Computed values

Compound & Case & Method & Remark & Activation energy (Ea) relative to the adsorbed reactant state [eV] & ΔEa,app (covered − clean), with gas-phase reference states [eV] \\
\hline
reaction Ru(EtCp)(dmpd)* → Ru(cyclo[C(CHCH3)CHCHCHCH])(dmpd)* + H* on Ru(0001) precovered with 5.0 O per nm² & 1.59 nm² cell, dmpd: 2,4-dimethylpentadienyl & optB88-vdW//rev-vdW-DF2 & the same calculation in rev-vdW-DF2 missed its lab check on clean surfaces' barriers; the barrier may be too high, as the path starts above the reactants' lowest state & 0.98 & 0.31 \\